With MS-B86bl, we obtain for MoV₂S₆ (P6̄m2) a magnetization M of 0.22 μB/atom.
Calculations on Al₅RhNiCo₂Ru (Amm2) with DFT-PBEsol yield a magnetization M of 0.02 μB/atom.
Calculations on C10H8Cl2CuI2N2 (P-1) (+0.5% uniaxial strain along [100]) with rVV10 yield a magnetization M of 0.04 μB/atom.
Calculations on PtVSSe₃ (P3m1) with r2SCAN+D3(BJ) yield a magnetization M of 0.20 μB/atom.
With DFT-r2SCAN, we obtain for PtCo₈ (I4/mmm) (+0.5% uniaxial strain parallel to [110]) a magnetization M of 1.67 μB/atom.
With vdW-DF2, we obtain for Ni₆PdFe₅ (Cmmm) (-4.5% uniaxial deformation along [100], cell otherwise fixed) a magnetization M of 1.32 μB/atom.
With PBEsol+SOC, we obtain for Ru5Rh3 (Im-3m) a magnetization M of 0.33 μB/atom.
With DFT-PBEsol, we obtain for NaCl-type ErP (biaxially strained by +1.2% in the (110) plane) (remark: not the ground state) a magnetization M of 1.39 μB/atom.
Calculations on ZnNiFe₂N (P4/mmm) with DFT-HSE06 yield a magnetization M of 1.07 μB/atom.
With DFT-PBEsol, we obtain for ZnMnIn₂F₆ (Fm3̄m) (-1% uniaxial strain parallel to [110]) a magnetization M of 0.50 μB/atom.
Calculations on Co₃Ti₄Nb₂ (P3̄m1) with DFT-PBEsol yield a magnetization M of 0.17 μB/atom.
Calculations on AuUP₂ (I4/mmm) with LDA (VWN) (remark: doubtful) yield a magnetization M of 0.00 μB/atom.
With DFT-r2SCAN, we obtain for IrLa₆O₁₂ (R3̄) (under biaxial strain of +3% in the (0001) plane, other dimensions fixed) a magnetization M of 0.16 μB/atom.
With HISS, we obtain for Rh₂FeS₄ (P1̄) (-1% uniaxial strain parallel to [001]) a magnetization M of 0.00 μB/atom.
With HSE12s, we obtain for Pu₂O₂S (P3̄m1) (+1.6% uniaxial strain parallel to [0001]) a magnetization M of 2.00 μB/atom.
With DFT-HSE06, we obtain for Sn₂Gd₂O₇ (Fd3̄m) a magnetization M of 1.27 μB/atom.
With HSE12s, we obtain for PbCo₂V (I4/mmm) (lattice parameters set to VCo₂Ge values) a magnetization M of 1.14 μB/atom.
Calculations on Ni₂Pd₂CoFe₅ (P4/mmm) (biaxially strained by -2% in the (001) plane) with DFT-HSE06 (remark: doubtful: the cell isn't fully relaxed) yield a magnetization M of 2.07 μB/atom.
With rev-vdW-DF2, we obtain for CrAs₂Se₆ (R3) (biaxially strained by +1.6% in the (0001) plane) a magnetization M of 0.22 μB/atom.
Calculations on WCr₄C₄N (R3̄m) with AM05 yield a magnetization M of 0.64 μB/atom.
Calculations on ZnNiFe₂P (P4/mmm) with DFT-PBEsol (remark: not the ground state) yield a magnetization M of 0.78 μB/atom.
With MS-PBEl, we obtain for ZnNi₆Fe (P4/mmm) a magnetization M of 0.79 μB/atom.
Calculations on PtCoIr₂ (P4mm) (AFM ↑↓↑↓) with DFT-PBEsol yield a magnetization M of 0.00 μB/atom.
With DFT-PBEsol, we obtain for Fe₂TeS₆ (P4₂/mnm) (external pressure of 20 GPa) a magnetization M of 0.24 μB/atom.
With DFT (LDA), we obtain for HoSe (I4/mmm) (+2% uniaxial strain parallel to [100]) a magnetization M of 0.00 μB/atom.
Calculations on NiCo₄Pt (P3m1) with DFT-r2SCAN yield a magnetization M of 1.40 μB/atom.
Calculations on AlFe₇ (Fm3̄m) with optB86b-vdW yield a magnetization M of 1.94 μB/atom.
With optPBE-vdW, we obtain for Nb2CoSb (P21/m) a magnetization M of 0.17 μB/atom.
Calculations on HfZrVTe6 (R3) with rVV10+SOC yield a magnetization M of 0.19 μB/atom.
With HSE06+D3(BJ), we obtain for VTaS₄ (C2/m) a magnetization M of 0.33 μB/atom.
With PBEsol+SOC, we obtain for Al₂Fe₂Y (I4/mmm) a magnetization M of 0.50 μB/atom.
With DFT-r2SCAN, we obtain for Ga₃Co₄Fe (R3̄m) (under biaxial strain of -3% in the (0001) plane, other dimensions fixed) a magnetization M of 0.72 μB/atom.